| crystal | space group | case | method | remark | result |
|---|---|---|---|---|---|
| indium(III) nitride (InN) | - | silicon interstitial (Si_i) | hybrid DFT (HSE06) | - | distance from the Si atom to its nearest neighbour, N (charge +4) 1.76 Å |
| monoclinic scandium aluminum nitride ScAl7N8 | Cm | silicon interstitial (Si_i), alloy with an ordered atomic arrangement | DD-RSH-CAM | the guest may have taken a host atom's site; this charge state isn't settled | distance from the Si atom to its nearest neighbour, N (charge +4) 1.69 Å; distance from the Si atom to its nearest neighbour, N (charge +3) 1.70 Å |
| orthorhombic tantalum(V) nitride (Ta3N5) | Cmcm | silicon substituting for nitrogen (Si_N), site 8f (4 × Ta, mean bond length 2.12 Å) | DD-RSH-CAM | this charge state isn't settled | distance from the Si atom to its nearest neighbour, N (charge -1) 1.83 Å; displacement of the Si atom from the lattice site (charge -1) 2.26 Å |
| monoclinic indium aluminum nitride InAl7N8 | Cm | silicon interstitial (Si_i), alloy with an ordered atomic arrangement | DFT (r2SCAN) | this charge state isn't settled | distance from the Si atom to its nearest neighbour, N (charge 0) 1.66 Å |